Compound	Space group	Theory	V/N [Å³/atom]
KLiNb2O6 (potassium lithium niobium oxide)	R32	PBE	12.4